{"compound": "Mn₄PdS₈", "space_group": "C2/m", "method": "DFT-r2SCAN", "states at the Fermi level [per eV per atom]": 0.31}
{"compound": "Pt₃Te₂", "space_group": "C2/c", "method": "DFT-r2SCAN", "states at the Fermi level [per eV per atom]": 0.40}
{"compound": "PtV₂Te₆", "space_group": "C2/m", "method": "r²SCAN+rVV10", "states at the Fermi level [per eV per atom]": 0.25}
{"compound": "AuNb2Te4", "space_group": "P3m1", "method": "r²SCAN+rVV10", "states at the Fermi level [per eV per atom]": 0.51}
{"compound": "BiIrO4", "space_group": "C2/c", "method": "DFT-r2SCAN", "states at the Fermi level [per eV per atom]": 0.28}
{"compound": "Li₆CrH₈", "space_group": "Fm3̄m", "method": "DFT-r2SCAN", "states at the Fermi level [per eV per atom]": 0.10}
{"compound": "Ag₄Zn₂Ga₅", "space_group": "C2/m", "method": "DFT-r2SCAN", "states at the Fermi level [per eV per atom]": 0.28}
{"compound": "LaRhGe₂", "space_group": "Immm", "method": "DFT-r2SCAN", "states at the Fermi level [per eV per atom]": 0.36}